PbGeSe$_3$ (space group Cm) by DFT (LDA) -> mean distance from the Se site to its first shell of neighbours 2.575 Å